| compound | symmetry | theory | result |
|---|---|---|---|
| tetragonal TaNi₂B₂ | I4/mmm | DFT-r2SCAN | crystal density 11.09 g/cm^3; E_hull (compound itself excluded from the hull) 20 meV atom⁻¹; cohesion energy 6.48 eV/atom; total DOS at the Fermi energy 0.41 per eV per atom |
| orthorhombic BeB₂C₂ | Pbcn | DFT-r2SCAN | B0 158 GPa |
| ZnGa2GeP4 | I-42m | DFT-HSE06 | net magnetic moment μ 0.00 Bohr magnetons per atom |
| triclinic AgNi₂TeO₆ | P1 | r2SCAN+U | shear elastic modulus 54 GPa; Young's modulus 146 GPa |